HSE06+SOC gives orthorhombic Ca2Ge a Seebeck tensor component Saa at 600 K without doping of 463 μV K⁻¹, a Seebeck tensor component Saa at 900 K without doping of 279 μV K⁻¹, a Sb (undoped, 600 K) of -659 μV K⁻¹, a Sb (undoped, 900 K) of -480 μV K⁻¹, an undoped thermopower at 600 K with ∇T along c of -364 μV K⁻¹ and an undoped thermopower at 900 K with ∇T along c of -332 μV K⁻¹.
HSE06+SOC predicts that GeSe (#166) has a thermopower S (undoped, T = 300 K) of -159 μV K⁻¹, a thermopower S (undoped, T = 600 K) of -110 μV K⁻¹ and a thermopower S (undoped, T = 900 K) of -93 μV K⁻¹.